Simulation summary

We ran r2SCAN on MgCdZn2Te4 (I-42m, no. 121) and found that its band edge's slope at 300 K (conduction edge at a fixed lattice) is -0.19 meV/K, its band edge's zero point shift (conduction edge at a fixed lattice) is -21 meV and its band edge's shift at 300 K (conduction edge at a fixed lattice) is -68 meV.